First-principles data

* orthorhombic CrB<sub>4</sub> in No. 71, (110) slab, d<sub>slab</sub> = 4.9 Å: GGA-PBEsol (remark: doubtful) work function 5.28 eV
* HfC, (001)-cut slab, ~9 Å thick, outermost Hf replaced by Zr: GGA-PBEsol work function 3.91 eV
* rock-salt ZrN, (001) slab, d<sub>slab</sub> = 15.9 Å: GGA-PBE (remark: doubtful: the k-mesh, or the interpolation on it, may be too coarse) work function 2.25 eV [lab value: ZrN (Fm-3m): work function = 3.9 eV]
* L11 NiCu, (10-10) slab, d<sub>slab</sub> = 3.6 Å: vdW-DF-C09 work function 4.91 eV
* hexagonal Mn<sub>3</sub>Sn in No. 194, (0001) slab, d<sub>slab</sub> = 8.5 Å: DFT-LDA work function 4.43 eV
* Nb<sub>3</sub>Sn, (111)-cut slab, ~7 Å thick, outermost Sn replaced by Au: GGA-PBEsol work function 4.67 eV
* hexagonal ordered Ta<sub>0.5</sub>Nb<sub>0.5</sub>N in No. 187, (11-20) slab, d<sub>slab</sub> = 7.4 Å: GGA-PBE work function 4.02 eV
* CaF2-type NiSi<sub>2</sub>, (111) slab, d<sub>slab</sub> = 12.4 Å: vdW-DF2 work function 4.64 eV [lab value: NiSi2 (Fm-3m): work function = 5.03 eV]
* monoclinic ordered Sc<sub>0.6</sub>In<sub>0.4</sub>N in No. 12, (100) slab, d<sub>slab</sub> = 9.3 Å: GGA-PBE work function 5.07 eV
* tetragonal Nb<sub>2</sub>RuPt in No. 123, (110) slab, d<sub>slab</sub> = 8.1 Å: r2SCAN meta-GGA work function 4.53 eV
* tetragonal ordered Ba<sub>0.5</sub>Sr<sub>0.5</sub>Si<sub>2</sub> in No. 119, (100) slab, d<sub>slab</sub> = 6.7 Å: vdW-DF-cx work function 2.83 eV
* tetragonal BaAl<sub>4</sub> in No. 139, (100) slab, d<sub>slab</sub> = 6.8 Å: PBEsol+D3(BJ) work function 3.68 eV
* tetragonal Ta<sub>2</sub>NbRu<sub>3</sub> in No. 123, (110) slab, d<sub>slab</sub> = 6.4 Å: GGA-PBE work function 4.18 eV
* monoclinic GaAl<sub>2</sub> in No. 12, (100) slab, d<sub>slab</sub> = 21.0 Å: GGA-PBEsol work function 4.13 eV
* monoclinic VMoGe<sub>4</sub> in No. 11, (100) slab, d<sub>slab</sub> = 6.3 Å: GGA-PBE work function 4.54 eV
* NiZn, (110) film, about 8 Å thick: GGA-PBE work function 4.48 eV
* NbC, (0001)-cut slab, approximately 9 Å thick: GGA-PBE work function 3.53 eV
* monoclinic ordered TaS<sub>0.5</sub>Se<sub>1.5</sub> in No. 6, 2D sheet, 2L: SCAN (remark: doubtful) work function 5.73 eV
* tetragonal MnFeNi<sub>2</sub> in No. 123, (110) slab, d<sub>slab</sub> = 5.6 Å: GGA-PBE work function 4.43 eV
* NiCu2Al in P3m1, (11-20) surface, 4.0 Å film: GGA-PBE work function 4.47 eV
* B20 RuSi, (001) slab, d<sub>slab</sub> = 16.6 Å: HSE06 hybrid DFT work function 4.75 eV
* TiAl2, (001) film, about 12 Å thick: PW91 work function 4.29 eV
* hexagonal WSi2 in P6422, (0001) surface, 6.6 Å film: rev-vdW-DF2 work function 4.60 eV [lab value: WSi2 (I4/mmm): work function = 4.7 eV (approximate mid-value of reported values)]
* ZrAl<sub>3</sub>, (100)-cut slab, approximately 8 Å thick: GGA-PBE work function 4.18 eV
* Cu, (110) slab, d<sub>slab</sub> = 3.8 Å: GGA-PBEsol work function 4.54 eV [lab value: work function = 4.7 eV (fcc, (110) face)]
* RuSe2 in Pnnm, (100) surface, 12.3 Å film: GGA-PBE work function 4.74 eV
* monoclinic Ag<sub>3</sub>In in No. 12, (100) slab, d<sub>slab</sub> = 10.1 Å: GGA-PBE work function 4.12 eV
* orthorhombic ordered W<sub>0.5</sub>Mo<sub>0.5</sub>Te<sub>2</sub> in No. 31, 2D sheet, 4L: DFT-LDA work function 4.62 eV
* orthorhombic ZrTi<sub>2</sub>N<sub>3</sub> in No. 71, (010) slab, d<sub>slab</sub> = 6.5 Å: GGA-PBEsol work function 2.73 eV
* TaPtAs2Br2 in Pm, sheet, 2 layers: PBE+D3(BJ) (remark: doubtful) work function 4.92 eV
* orthorhombic Fe<sub>2</sub>CoPd in No. 63, (001) slab, d<sub>slab</sub> = 6.1 Å: optB88-vdW work function 4.69 eV
* Ta2AsP in Imm2, (100) surface, 10.1 Å film: r2SCAN meta-GGA work function 4.79 eV